## Co8Si (space group I4/mmm), (110) surface, 10.4 Å film
DFT-r2SCAN results
E_surf: 2.5 J/m²

## NiAuSn4 (space group P21/c), (001) surface, 9.9 Å film
DFT-r2SCAN results
E_surf: 0.4 J/m²